Calculated properties

Formula	Symmetry	Case	Theory	Remark	Result	measured
monoclinic ordered In₀.₅Al₁.₅O₃	Cm, no. 8	-	DFT-LDA	doubtful: it includes the strain energy of another functional's geometry	energy of formation -2.96 eV per atom	-
rhombohedral Li₂GeMoO₆	R-3, no. 148	-	rSCAN	-	hole mass (harmonic mean over directions) 1.970 m_e	-
KLaTe2	R-3m	+3% uniaxial strain along [1-100], other dimensions held	DFT (PBE)	-	energy relative to the unstrained cell 5.042 meV/atom; uniaxial stress, positive in tension 1.353 GPa	-
WMoS2Se2	P-6m2	-	PBE+D3(BJ)	-	energy of formation -0.81 eV per atom	-
trigonal In₂GaYN₄	P3m1, no. 156	-	PET-MAD-S 1.6 (machine-learned potential)	-	elastic constant C44 38.42 GPa	-
VPtTe4	P2/m	-	PBE+D3(BJ)	-	mean distance from the Te site to its 3 nearest neighbours 2.705 Å	-
monoclinic FeZnPBr	Pm, no. 6	-	DFT (PBEsol)	-	net moment 0.00 μB per atom	-
NaLaHf2O6	Amm2	at 2 GPa	SCAN	-	computed smallest direct gap 4.496 eV	-
tetragonal HfNbCr₂Mo₄	P4/mmm, no. 123	uniaxial [001] strain of +2%, laterally clamped	optB88-vdW	doubtful: the average over energy may be far from the value at the Fermi level itself, and can even change the other way	density of states within about 0.2 eV of the Fermi level 0.752 states/eV per atom	-
rhombohedral aluminum fluoride	-	[1-100]–[11-20] shear strain: +2.25%	GW (G0W0 from PBE)	-	computed band gap 12.50 eV	unstrained AlF3 (R-3c): band gap = 11.0 eV (approximate value)
tetragonal ZrNbCN	P4/mmm, no. 123	-	LDA (VWN)	-	density of states within about 0.2 eV of the Fermi level 0.373 states/eV per atom; mean Fermi velocity 7.595 10⁵ m/s	-
PtRh2Ni3Al6	Pmm2	+4.5% biaxial strain in the (100) plane, other dimensions held	DFT (PBEsol)	-	computed band gap 0.00 eV	-
TiPtSi	Pnma	-1.2% biaxial strain in the (100) plane	DFT (PBE)	-	volume 14.8 Å³ per atom	-
Ga4P2AsSb	Cm	+0.75% shear strain between [100] and [010]	PBEsol+D3(BJ)	-	computed band gap 0.20 eV	-
Mg2AgBiO4	Pmc21	-	MACE-MPA-0 (machine-learned potential)	-	bulk modulus 85 GPa	-
monoclinic TaWGe₂Si₂	C2/m, no. 12	(010) in-plane biaxial strain of +3%	DFT (PBEsol)	-	longest distance from Si to its first shell of neighbours 2.827 Å; strain normal to the (010) plane -2.401 %	-
orthorhombic ordered AlP₀.₂₅As₀.₇₅	Pmm2, no. 25	-	AM05	-	computed smallest direct gap 1.415 eV	-
ReO3	P6322	+3% biaxial strain in the (0001) plane, other dimensions held	MACE-MPA-0 (machine-learned potential)	-	energy relative to the unstrained cell 19.99 meV/atom; mean in-plane stress, positive in tension 8.738 GPa	-
boron nitride	-	atomically thin sheet, in-plane strain: +1.6%, biaxial	PW91	-	electron affinity 1.37 eV	-
cubic NbCo₃	Pm-3m, no. 221	lattice fixed to that of NbRu₃	DFT (PBEsol)	-	bulk modulus 83 GPa	-
orthorhombic ordered Ti₀.₅Hf₀.₅O₂	Cmmm, no. 65	-	DFT (PBEsol)	-	lowest optical phonon at the zone centre (negative if imaginary) -157.5 cm⁻¹; mean electronic relative permittivity 6.222; long-wavelength refractive index (mean over directions) 2.494	Ti0.5Hf0.5O2 (orthorhombic, Pbcn): refractive index = 2.08 (film, at 550 nm, as deposited, XPS Hf:Ti 0.48:0.52)
tetragonal GdYSi₄	I-4m2, no. 119	[001]–[100] shear strain: +1.12%	DFT (PBEsol)	-	density of states within about 0.2 eV of the Fermi level 0.473 states/eV per atom; spin polarisation near the Fermi level -13.32 %; largest spin moment on one atom 6.722 μB; energy relative to the unstrained cell 0.200 meV/atom; shear stress 0.311 GPa	-
Ba2S3	I41md	+3% uniaxial strain along [001]	DFT (PBEsol)	-	mean transverse strain -1.177 %	-
tetragonal TaVO₄	P-42₁m, no. 113	-	DFT-LDA	doubtful: it includes the strain energy of another functional's geometry	energy of formation -3.14 eV per atom	-